Task: estimate the r2SCAN+rVV10 result for NaInZrBr6 (P-31c).
Answer: nearest neighbours (Zr–Br) 2.64 Å, nearest neighbours (Na–Br) 2.91 Å and nearest neighbours (In–Br) 3.20 Å

Q: What does r2SCAN+U give for Tl₂LaCu₃F₁₂ (No. 2)?
A: The volume is 15 Å³/atom.

Q: What does DFT (r2SCAN) give for Y4Al2P (C2/m)?
A: The magnetisation is 0.093 T and the spin polarisation at Fermi level is 5 %.

Task: estimate the r2SCAN+U result for TlVCl₂F (No. 123).
Answer: magnetic moment 0.0 μB/atom